First-principles data

formula & symmetry & functional & intrinsic resistivity at 300 K [uOhm cm] \\
\hline
tetragonal Al$_{10}$Ga$_{3}$ZnHfLu & P4mm & r²SCAN & 13 \\
trigonal Bi$_{3}$PbTl$_{4}$ & P3m1 & r²SCAN & 164 \\
hexagonal SnHgEr & P6$_{3}$/mmc & r²SCAN & 63 \\
Ca3Al2Ge2 & Immm & r²SCAN & 49 \\
tetragonal ZnNiErSi$_{2}$ & I$\bar{4}$m2 & r²SCAN & 12 \\
NaCl-type samarium monobismuthide & - & PBEsol & 22 \\
hexagonal TaInS$_{2}$ & P$\bar{6}$m2 & r²SCAN & 44 \\
ZnPt3O4 & P2/m & r²SCAN & 8 \\
orthorhombic AlScGe & Cmcm & r²SCAN & 21 \\
trigonal Mg$_{11}$N & P$\bar{3}$m1 & r²SCAN & 12 \\